{"compound": "Ca3Lu2Ta2Mo3O20", "space_group": "C2/c", "method": "MPB, on r2SCAN with the gap of HSE06", "short-wavelength limit of anomalous group-velocity dispersion in a waveguide [nm]": 589}
{"compound": "Ba₂HfTiO₆", "space_group": "Fm3̄m", "method": "MPB, on r2SCAN with the gap of HSE06", "short-wavelength limit of anomalous group-velocity dispersion in a waveguide [nm]": 638}
{"compound": "Li3B3Te2O12", "space_group": "Ia-3d", "method": "MPB, on r2SCAN with the gap of HSE06", "short-wavelength limit of anomalous group-velocity dispersion in a waveguide [nm]": 588}
{"compound": "B8AsP", "space_group": "R3m", "method": "MPB, on r2SCAN+rVV10 with the gap of HSE06", "remark": "the shortest wavelength that was tried", "short-wavelength limit of anomalous group-velocity dispersion in a waveguide [nm]": 634}
{"compound": "Hf3Zr4GeO16", "space_group": "P1", "method": "MPB, on r2SCAN with the gap of HSE06", "short-wavelength limit of anomalous group-velocity dispersion in a waveguide [nm]": 525}
{"compound": "Li₂Mg₃Be₁₂SiN₁₂", "space_group": "P3̄1m", "method": "MPB, on r2SCAN with the gap of HSE06", "short-wavelength limit of anomalous group-velocity dispersion in a waveguide [nm]": 505}
{"compound": "carbon", "space_group": "Fd3̄m", "method": "MPB, on r2SCAN+rVV10 with the gap of HSE06", "short-wavelength limit of anomalous group-velocity dispersion in a waveguide [nm]": 375}
{"compound": "CdBe₂Te₃", "space_group": "Cc", "method": "MPB, on r2SCAN+rVV10 with the gap of HSE06", "short-wavelength limit of anomalous group-velocity dispersion in a waveguide [nm]": 678}